Relaxed structures from a DFT study of C on P's site at the P core of the 30° Shockley partial in GaP (F-43m)

They can include metastable forms and reference structures, such as a clean host or a free molecule. Learned potentials proposed many of the starting structures, and made any amorphous part.

The defect in the dipole's cell (CGa288P287, charge -2, net moment 1 μB), relaxed in r2SCAN:
576
Lattice="20.6184 -18.908 0.9328 19.5518 18.908 -0.8187 0 0 15.4207" pbc="T T T"
P 12.015 9.045 -0.346
Ga 27.609 9.885 -0.292
P 16.532 5.893 -0.178
Ga 25.441 6.689 -0.197
P 18.743 9.034 -0.157
P 25.413 9.043 -0.2
Ga 14.26 9.823 -0.225
Ga 20.973 9.822 -0.151
P 14.287 12.189 -0.198
Ga 23.2 12.973 -0.157
Ga 16.59 3.534 -0.117
Ga 23.286 3.538 -0.094
P 23.225 5.896 -0.146
Ga 18.764 6.676 -0.146
P 20.977 12.177 -0.114
Ga 16.532 12.969 -0.124
P 23.292 15.321 -0.099
Ga 14.609 0.385 0.036
P 16.596 15.329 -0.039
Ga 18.842 16.127 -0.013
P 12.455 -0.452 0.102
Ga 12.435 -2.819 0.245
Ga 25.824 -2.745 0.227
P 28.168 -6.668 0.387
P 10.284 -3.747 0.412
P 30.427 -3.446 0.388
Ga 6.03 -2.928 0.415
P 8.043 -6.683 0.535
Ga 10.301 -6.053 0.456
Ga 30.409 -5.834 0.479
Ga 32.698 -2.7 0.827
P 5.925 -0.498 0.816
Ga 3.796 0.38 0.929
P 39.629 -0.411 1.067
Ga 37.435 0.394 1.123
P 32.869 -0.353 1.231
P 4.073 2.746 1.161
Ga 6.337 3.534 1.237
P 6.386 5.902 1.327
Ga 33.166 3.605 1.443
P 33.2 5.952 1.479
Ga 8.64 6.66 1.497
P 9.212 -0.627 1.614
P 10.983 2.692 1.616
P 30.951 2.891 1.609
Ga 28.753 6.753 1.606
P 28.732 9.1 1.618
Ga 10.894 9.859 1.557
Ga 13.208 3.523 1.726
P 13.161 5.89 1.654
P 26.558 5.91 1.722
Ga 15.399 6.676 1.735
P 15.388 9.04 1.715
Ga 24.305 9.828 1.737
P 17.723 2.746 1.834
P 24.404 2.751 1.838
Ga 19.945 3.532 1.846
Ga 26.613 3.549 1.775
P 19.885 5.89 1.79
Ga 22.109 6.678 1.783
P 22.083 9.034 1.774
Ga 17.626 9.822 1.769
P 17.644 12.184 1.805
P 24.304 12.178 1.762
Ga 19.879 12.972 1.821
P 28.887 -0.388 1.882
Ga 24.532 0.392 1.935
P 19.952 15.331 1.893
Ga 22.201 16.121 1.855
P 15.66 -0.404 2.008
P 22.321 -0.402 1.971
Ga 11.299 0.359 1.957
Ga 17.862 0.388 1.977
P 18.011 -16.144 2.124
Ga 20.238 -15.349 2.093
P 20.228 -3.544 2.104
Ga 15.754 -2.765 2.115
Ga 22.451 -2.759 2.107
P 20.297 -12.986 2.167
Ga 15.864 -12.182 2.223
Ga 22.531 -12.204 2.179
P 15.867 -9.826 2.246
P 22.55 -9.838 2.204
Ga 24.786 -9.054 2.249
Ga 18.087 -9.045 2.203
P 18.065 -6.686 2.185
P 24.777 -6.689 2.22
Ga 20.287 -5.904 2.17
P 13.549 -3.567 2.189
P 26.972 -3.534 2.197
Ga 29.205 -2.707 2.238
Ga 30.94 0.633 2.242
Ga 13.606 -5.923 2.252
Ga 27.014 -5.896 2.288
Ga 9.189 -2.921 2.306
P 29.279 -9.863 2.39
Ga 11.417 -9.077 2.366
P 11.408 -6.739 2.388
P 31.534 -6.665 2.442
Ga 6.977 -5.944 2.51
P 6.961 -3.602 2.497
Ga 7.205 0.344 2.63
Ga 33.788 -5.911 2.653
P 33.842 -3.548 2.737
Ga 36.112 -2.779 2.83
P 2.729 -0.416 2.856
Ga 0.539 0.394 2.915
P 36.336 -0.419 3.035
Ga 34.146 0.363 3.131
P 7.502 2.684 3.14
P 34.248 2.754 3.329
Ga 32.095 6.728 3.427
Ga 9.779 3.438 3.474
Ga 29.883 3.708 3.546
P 9.773 5.835 3.452
P 29.853 6.032 3.536
P 12.017 9.044 3.51
Ga 12.011 6.661 3.557
Ga 14.26 9.828 3.632
Ga 27.633 9.849 3.579
P 14.354 2.742 3.694
P 27.725 2.763 3.696
Ga 16.584 3.529 3.742
P 16.53 5.891 3.678
P 23.229 5.894 3.709
Ga 18.761 6.674 3.711
Ga 25.446 6.691 3.657
P 18.744 9.035 3.699
P 25.417 9.045 3.655
Ga 20.974 9.823 3.706
P 14.283 12.197 3.66
P 20.987 12.182 3.739
Ga 16.53 12.972 3.735
Ga 23.218 12.97 3.708
Ga 27.8 0.38 3.825
P 21.071 2.745 3.784
Ga 23.285 3.535 3.76
P 16.594 15.333 3.822
P 23.266 15.33 3.777
Ga 18.844 16.127 3.838
P 18.994 -0.401 3.907
P 25.604 -0.402 3.902
Ga 14.492 0.385 3.903
Ga 21.2 0.387 3.889
P 21.338 -16.144 4.013
Ga 23.584 -15.357 4.023
P 16.884 -3.547 4.047
Ga 19.098 -2.76 4.019
P 12.278 -0.422 3.968
Ga 16.906 -15.35 4.069
P 16.962 -12.984 4.136
P 23.645 -12.989 4.107
Ga 19.186 -12.198 4.103
P 19.199 -9.834 4.129
Ga 21.427 -9.052 4.128
P 21.409 -6.69 4.108
Ga 16.944 -5.904 4.113
Ga 23.64 -5.908 4.133
P 23.584 -3.548 4.059
Ga 12.432 -2.78 4.115
Ga 25.814 -2.753 4.091
Ga 25.888 -12.206 4.177
P 25.916 -9.835 4.19
Ga 14.753 -9.046 4.183
P 14.732 -6.693 4.172
P 28.172 -6.666 4.242
P 30.442 -3.443 4.239
P 12.542 -9.841 4.269
Ga 28.161 -9.048 4.293
Ga 10.272 -5.918 4.305
Ga 30.414 -5.832 4.333
P 10.233 -3.551 4.305
P 8.063 -6.713 4.432
Ga 5.946 -2.79 4.507
P 6.154 -0.422 4.637
Ga 32.736 -2.731 4.671
Ga 3.932 0.383 4.746
Ga 31.007 0.632 4.725
P 39.59 -0.41 4.938
Ga 37.39 0.394 5.006
P 4.092 2.751 5.006
P 33.056 -0.409 5.078
Ga 6.359 3.508 5.07
P 6.398 5.886 5.166
Ga 33.185 3.612 5.279
P 33.206 5.958 5.335
Ga 8.647 6.653 5.347
P 30.985 2.88 5.426
Ga 10.895 9.86 5.412
P 10.955 2.686 5.48
P 13.155 5.881 5.513
Ga 28.753 6.75 5.493
P 28.739 9.09 5.499
Ga 13.19 3.509 5.588
Ga 26.604 3.551 5.613
P 19.885 5.889 5.645
P 26.554 5.911 5.58
Ga 15.393 6.671 5.59
Ga 22.109 6.675 5.637
P 15.387 9.037 5.569
P 22.082 9.032 5.63
Ga 17.625 9.819 5.624
Ga 24.305 9.819 5.596
P 24.298 12.17 5.631
P 29.062 -0.337 5.727
P 17.724 2.747 5.689
P 24.396 2.75 5.695
Ga 19.945 3.531 5.701
P 17.647 12.181 5.657
Ga 19.884 12.97 5.676
Ga 22.179 16.132 5.73
P 15.656 -0.403 5.829
P 22.296 -0.405 5.841
Ga 17.858 0.389 5.811
Ga 24.499 0.391 5.815
P 19.943 15.33 5.751
Ga 11.143 0.35 5.901
P 18.002 -16.144 5.982
Ga 20.232 -15.349 5.95
P 20.295 -12.985 6.023
Ga 22.529 -12.199 6.034
P 18.06 -6.684 6.046
Ga 20.283 -5.904 6.029
P 13.558 -3.559 6.041
P 20.219 -3.545 5.964
P 26.994 -3.517 6.049
Ga 15.759 -2.761 5.967
Ga 22.442 -2.761 5.966
Ga 15.868 -12.176 6.078
P 15.865 -9.821 6.105
P 22.552 -9.834 6.058
Ga 18.086 -9.042 6.061
Ga 24.79 -9.05 6.106
P 24.785 -6.683 6.075
Ga 13.606 -5.915 6.101
Ga 27.024 -5.885 6.142
Ga 29.234 -2.674 6.086
P 29.282 -9.868 6.243
Ga 11.416 -9.067 6.201
P 11.402 -6.724 6.201
P 31.533 -6.665 6.299
Ga 9.165 -2.857 6.322
Ga 6.961 -5.946 6.387
Ga 33.786 -5.908 6.517
P 6.955 -3.606 6.454
P 33.837 -3.543 6.615
Ga 36.106 -2.768 6.696
P 2.778 -0.405 6.663
Ga 0.578 0.395 6.734
Ga 7.137 0.374 6.676
P 9.216 -0.588 6.791
P 36.274 -0.403 6.929
P 7.47 2.72 7.021
Ga 34.064 0.42 7.05
P 34.238 2.786 7.193
Ga 9.76 3.439 7.339
P 9.769 5.836 7.312
Ga 32.087 6.734 7.281
Ga 29.89 3.606 7.386
P 29.868 5.964 7.392
Ga 12.007 6.662 7.413
P 12.017 9.044 7.365
Ga 27.622 9.853 7.442
P 14.361 2.736 7.549
P 27.707 2.779 7.543
P 16.531 5.894 7.533
Ga 25.44 6.684 7.516
P 25.413 9.038 7.515
Ga 14.262 9.824 7.486
P 14.291 12.191 7.513
Ga 27.876 0.426 7.619
P 21.066 2.743 7.642
Ga 16.582 3.533 7.596
Ga 23.283 3.535 7.618
P 23.223 5.892 7.567
Ga 18.762 6.675 7.567
P 18.743 9.035 7.555
Ga 20.973 9.821 7.563
P 20.981 12.18 7.599
Ga 16.537 12.971 7.587
Ga 23.209 12.968 7.578
P 23.242 15.325 7.647
P 25.663 -0.39 7.728
P 16.61 15.331 7.673
Ga 18.862 16.128 7.705
P 12.399 -0.425 7.807
P 18.959 -0.4 7.769
Ga 14.565 0.378 7.758
Ga 21.172 0.385 7.752
P 21.347 -16.144 7.86
Ga 23.592 -15.355 7.873
Ga 16.908 -15.346 7.929
P 16.868 -3.541 7.913
P 23.592 -3.542 7.91
Ga 19.085 -2.758 7.88
Ga 25.824 -2.744 7.938
P 16.963 -12.982 7.991
P 23.649 -12.99 7.956
Ga 19.187 -12.197 7.959
Ga 25.897 -12.222 8.023
P 19.202 -9.834 7.983
P 25.919 -9.846 8.041
Ga 21.43 -9.051 7.983
Ga 14.742 -9.041 8.041
P 14.716 -6.685 8.032
P 21.414 -6.688 7.961
Ga 16.932 -5.9 7.971
Ga 23.645 -5.903 7.985
Ga 12.445 -2.786 7.979
P 12.523 -9.822 8.127
Ga 28.161 -9.053 8.145
P 28.169 -6.671 8.097
P 30.429 -3.447 8.097
Ga 10.309 -6.013 8.169
Ga 30.41 -5.835 8.19
P 10.301 -3.704 8.175
P 8.068 -6.72 8.293
Ga 5.905 -2.774 8.45
Ga 32.701 -2.701 8.536
P 5.982 -0.402 8.583
Ga 3.82 0.396 8.645
P 39.651 -0.409 8.778
Ga 37.449 0.392 8.833
P 32.87 -0.354 8.94
P 4.068 2.759 8.871
Ga 6.342 3.515 8.944
P 6.39 5.89 9.034
Ga 33.166 3.605 9.152
P 33.201 5.953 9.188
Ga 8.642 6.651 9.206
P 10.969 2.683 9.335
P 30.952 2.891 9.319
Ga 28.753 6.758 9.329
Ga 10.894 9.857 9.267
Ga 13.191 3.515 9.437
P 13.157 5.885 9.366
P 26.558 5.912 9.437
Ga 15.394 6.673 9.446
P 15.387 9.038 9.427
P 28.732 9.104 9.36
P 17.716 2.745 9.546
P 24.404 2.752 9.549
Ga 26.613 3.55 9.487
P 19.883 5.889 9.502
Ga 22.107 6.677 9.495
P 22.082 9.033 9.487
Ga 17.625 9.822 9.481
Ga 24.303 9.828 9.453
P 17.645 12.184 9.516
P 24.303 12.177 9.491
Ga 19.882 12.973 9.538
P 9.143 -0.611 9.577
P 28.887 -0.388 9.591
Ga 24.531 0.393 9.645
Ga 19.939 3.53 9.558
P 19.956 15.333 9.625
Ga 22.207 16.126 9.624
P 15.633 -0.402 9.731
P 22.32 -0.402 9.68
Ga 11.228 0.34 9.705
Ga 17.841 0.387 9.692
P 18.016 -16.145 9.833
Ga 20.243 -15.351 9.803
P 20.227 -3.545 9.813
Ga 15.741 -2.76 9.842
Ga 22.45 -2.76 9.817
P 20.3 -12.988 9.876
Ga 15.864 -12.181 9.932
Ga 22.534 -12.205 9.889
P 22.552 -9.84 9.913
Ga 18.087 -9.044 9.912
P 18.063 -6.686 9.894
P 24.778 -6.691 9.928
Ga 20.286 -5.904 9.88
P 13.533 -3.551 9.93
P 26.973 -3.535 9.906
Ga 29.206 -2.707 9.947
P 15.866 -9.825 9.954
Ga 24.788 -9.056 9.956
Ga 13.595 -5.907 9.97
Ga 27.014 -5.897 9.997
Ga 30.941 0.632 9.95
P 29.28 -9.869 10.1
Ga 11.411 -9.057 10.083
P 11.394 -6.715 10.112
Ga 9.169 -2.874 10.091
P 31.535 -6.667 10.152
Ga 6.972 -5.935 10.249
Ga 33.789 -5.912 10.362
P 6.96 -3.602 10.362
P 33.844 -3.548 10.446
Ga 36.114 -2.779 10.538
Ga 7.237 0.34 10.511
P 2.756 -0.41 10.579
Ga 0.559 0.392 10.632
P 36.34 -0.419 10.741
Ga 34.148 0.362 10.837
P 7.48 2.7 10.879
P 34.25 2.753 11.037
Ga 32.096 6.729 11.135
Ga 9.758 3.427 11.188
P 9.77 5.828 11.168
P 12.014 9.04 11.221
Ga 29.885 3.705 11.258
P 29.856 6.028 11.251
Ga 12.006 6.656 11.268
Ga 14.257 9.825 11.342
Ga 27.621 9.895 11.313
P 14.342 2.732 11.407
P 27.726 2.762 11.407
P 16.525 5.886 11.389
P 23.231 5.898 11.42
Ga 18.758 6.672 11.423
Ga 25.447 6.7 11.37
P 18.744 9.032 11.411
P 25.419 9.055 11.37
Ga 20.974 9.824 11.42
P 14.28 12.194 11.37
Ga 16.526 12.97 11.445
Ga 23.214 12.98 11.444
Ga 27.801 0.379 11.534
P 21.073 2.747 11.493
Ga 16.575 3.524 11.455
Ga 23.286 3.539 11.471
P 20.986 12.181 11.454
P 16.585 15.331 11.534
P 23.314 15.333 11.527
P 18.997 -0.402 11.612
P 25.605 -0.402 11.611
Ga 14.463 0.375 11.64
Ga 21.202 0.389 11.596
Ga 18.831 16.126 11.555
P 21.341 -16.144 11.725
Ga 23.586 -15.358 11.741
Ga 19.101 -2.76 11.73
P 12.238 -0.424 11.734
Ga 16.908 -15.351 11.777
P 16.964 -12.985 11.843
P 23.646 -12.99 11.82
Ga 19.188 -12.199 11.811
P 19.2 -9.835 11.837
Ga 21.429 -9.053 11.837
P 21.411 -6.691 11.816
Ga 16.944 -5.906 11.823
Ga 23.641 -5.909 11.841
P 16.889 -3.549 11.759
P 23.585 -3.549 11.767
Ga 25.815 -2.753 11.8
Ga 25.889 -12.207 11.881
P 25.917 -9.835 11.898
Ga 14.754 -9.046 11.892
P 14.731 -6.694 11.879
P 30.442 -3.443 11.948
Ga 12.379 -2.78 11.862
P 12.543 -9.84 11.976
Ga 28.161 -9.048 12
P 28.172 -6.667 11.951
Ga 10.246 -5.894 12.036
Ga 30.414 -5.833 12.042
P 10.168 -3.533 12.106
P 8.037 -6.663 12.194
Ga 32.735 -2.732 12.379
Ga 31.008 0.629 12.432
Ga 6.069 -2.901 12.522
P 6.147 -0.475 12.452
Ga 3.94 0.362 12.501
P 39.586 -0.411 12.645
Ga 37.388 0.394 12.713
P 4.092 2.741 12.723
P 33.058 -0.41 12.784
Ga 6.345 3.533 12.786
P 6.391 5.903 12.883
Ga 33.187 3.61 12.987
P 33.209 5.956 13.042
P 30.987 2.875 13.135
Ga 8.643 6.659 13.056
Ga 10.894 9.861 13.121
P 10.925 2.647 13.208
P 13.143 5.863 13.224
Ga 28.751 6.754 13.202
P 28.738 9.093 13.208
Ga 13.172 3.486 13.3
Ga 26.605 3.552 13.322
P 26.554 5.912 13.29
Ga 15.385 6.66 13.301
Ga 22.117 6.691 13.346
P 15.38 9.028 13.28
P 22.1 9.051 13.34
Ga 17.619 9.813 13.334
Ga 24.326 9.865 13.306
P 24.346 12.221 13.344
P 29.063 -0.338 13.437
P 17.728 2.748 13.397
P 24.398 2.751 13.404
Ga 19.95 3.537 13.41
P 19.892 5.897 13.355
P 17.639 12.174 13.367
Ga 19.874 12.965 13.387
Ga 22.165 16.108 13.442
P 15.677 -0.409 13.534
P 22.3 -0.405 13.548
Ga 17.874 0.39 13.518
Ga 24.502 0.391 13.524
P 19.927 15.324 13.464
P 18.001 -16.143 13.692
Ga 20.232 -15.349 13.661
P 20.295 -12.985 13.733
Ga 22.53 -12.2 13.746
Ga 20.286 -5.905 13.737
P 13.564 -3.572 13.745
P 20.226 -3.546 13.672
Ga 15.764 -2.768 13.677
Ga 22.447 -2.762 13.675
Ga 11.126 0.313 13.722
Ga 15.87 -12.179 13.785
P 15.869 -9.824 13.811
P 22.552 -9.834 13.769
Ga 18.088 -9.045 13.77
Ga 24.789 -9.049 13.814
P 18.064 -6.687 13.753
P 24.785 -6.682 13.784
Ga 13.604 -5.928 13.81
P 26.994 -3.517 13.759
Ga 29.234 -2.675 13.796
Ga 11.418 -9.073 13.908
P 11.402 -6.737 13.907
Ga 27.024 -5.885 13.851
P 29.28 -9.864 13.954
P 31.531 -6.664 14.009
Ga 6.953 -5.638 14.111
Ga 8.863 -2.999 14.118
Ga 33.784 -5.908 14.227
C 6.961 -3.624 14.162
P 33.83 -3.544 14.325
Ga 36.096 -2.767 14.405
P 2.742 -0.42 14.383
Ga 0.557 0.395 14.449
Ga 7.076 0.421 14.435
P 36.269 -0.402 14.636
P 7.462 2.749 14.738
P 9.117 -0.659 14.764
Ga 34.06 0.421 14.759
P 34.237 2.786 14.903
P 9.766 5.846 15.023
Ga 32.09 6.726 14.989
Ga 9.755 3.457 15.052
Ga 29.891 3.601 15.093
P 29.871 5.958 15.096
Ga 12.007 6.663 15.122
Ga 27.877 0.425 15.329
P 14.367 2.735 15.257
P 27.707 2.778 15.252
P 25.663 -0.39 15.439
P 21.07 2.745 15.35
P 18.973 -0.401 15.475
Ga 21.182 0.386 15.46
P 21.343 -16.144 15.574
Ga 23.591 -15.362 15.586
Ga 16.906 -15.346 15.639
P 16.881 -3.547 15.615
P 23.593 -3.542 15.62
Ga 19.095 -2.759 15.587
P 16.962 -12.982 15.702
P 23.647 -12.993 15.67
Ga 19.187 -12.197 15.669
Ga 25.89 -12.212 15.737
P 19.202 -9.834 15.694
Ga 21.43 -9.05 15.694
Ga 14.747 -9.05 15.749
P 14.724 -6.695 15.736
P 21.415 -6.688 15.672
Ga 16.939 -5.906 15.679
Ga 23.646 -5.904 15.696
P 12.529 -9.833 15.832
P 25.916 -9.839 15.754
Ga 28.159 -9.05 15.856
